Within DFT-r2SCAN, PdGaTeO$_6$ (No. 15) is found to have an electron effective mass of 1.10 electron masses.
Within r²SCAN+rVV10, Fr3H2Br (P-3m1) is found to have an electron effective mass of 0.44 electron masses.
Nd$_2$TeO$_6$ (No. 19) was studied in DFT-r2SCAN, where its electron effective mass equals 0.62 electron masses.
K$_5$VO$_4$F$_2$ (No. 38) was studied in DFT-r2SCAN, where its electron effective mass equals 8.60 electron masses.
Within DFT-r2SCAN, Nb$_2$RhIrSn$_2$ (No. 6) is found to have an electron effective mass of 0.27 electron masses.
C$_{20}$H$_{15}$N$_3$O (No. 2) was studied in r²SCAN+rVV10, where its electron effective mass equals 3.90 electron masses.
Within r²SCAN+rVV10, SbI$_5$Cl$_6$ (No. 2) is found to have an electron effective mass of 1.60 electron masses.
Within DFT-r2SCAN, CsLiPuO$_3$ (No. 11) is found to have an electron effective mass of 14.00 electron masses.
Within DFT-r2SCAN, Mg$_5$CdO$_6$ (No. 12) is found to have an electron effective mass of 0.35 electron masses.
Within DFT-r2SCAN, Rb$_3$NaCr$_2$O$_8$ (No. 164) is found to have an electron effective mass of 8.00 electron masses.
Within DFT-r2SCAN, CuBSeS (No. 9) is found to have an electron effective mass of 0.45 electron masses.
Mn$_3$FeO$_8$ (No. 166) was studied in r²SCAN+U+rVV10, where its electron effective mass equals 1.40 electron masses.
Within r²SCAN+rVV10, Ca$_2$AgScTe$_4$ (No. 10) is found to have an electron effective mass of 0.51 electron masses.
Within r²SCAN+rVV10, Cs$_2$LiErBr$_6$ (No. 166) is found to have an electron effective mass of 1.90 electron masses.
TlSc(SO$_4$)$_2$ (No. 12) was studied in DFT-r2SCAN, where its electron effective mass equals 3.60 electron masses.
CsScP$_2$Se$_3$S$_4$ (No. 5) was studied in r²SCAN+rVV10, where its electron effective mass equals 0.62 electron masses.
Sr$_5$Bi$_2$OS (No. 123) was studied in r²SCAN+rVV10, where its electron effective mass equals 0.29 electron masses.
K$_2$PtS$_{15}$ (No. 9) was studied in r²SCAN+rVV10, where its electron effective mass equals 2.90 electron masses.
Within r²SCAN+rVV10, C$_3$H$_4$Cl$_2$N$_4$O$_4$ (No. 9) is found to have an electron effective mass of 11.00 electron masses.
C$_{16}$H$_{20}$Br$_6$N$_6$O$_2$Re (No. 2) was studied in r²SCAN+rVV10, where its electron effective mass equals 5.10 electron masses.
Within r²SCAN+rVV10, C18H34N4O6 (P-1) is found to have an electron effective mass of 5.80 electron masses.
CdRhF$_5$ (No. 15) was studied in DFT-r2SCAN, where its electron effective mass equals 1.70 electron masses.
Cs$_3$Ir$_2$H$_9$ (No. 194) was studied in DFT-r2SCAN, where its electron effective mass equals 1.90 electron masses.
Within r²SCAN+rVV10, CuC$_2$NH$_2$Br (No. 2) is found to have an electron effective mass of 3.10 electron masses.
Within r²SCAN+rVV10, C$_7$H$_2$F$_4$N$_2$O (No. 14) is found to have an electron effective mass of 0.73 electron masses.
BaMnV$_2$O$_8$ (No. 12) was studied in r²SCAN+U, where its electron effective mass equals 3.60 electron masses.
Within DFT-r2SCAN, Ba$_3$WN$_4$ (No. 61) is found to have an electron effective mass of 1.00 electron masses.
SrAg$_2$F$_4$ (No. 12) was studied in DFT-r2SCAN, where its electron effective mass equals 0.65 electron masses.
Within r²SCAN+rVV10, DyTlPo$_2$ (No. 166) is found to have an electron effective mass of 0.51 electron masses.
Within r²SCAN+rVV10, Rb2HoGaI6 (R-3) is found to have an electron effective mass of 0.61 electron masses.
SrV$_2$(PO$_4$)$_2$·2H$_2$O (No. 12) was studied in r²SCAN+U, where its electron effective mass equals 0.52 electron masses.
CsGaCr$_2$O$_8$ (No. 12) was studied in DFT-r2SCAN, where its electron effective mass equals 4.50 electron masses.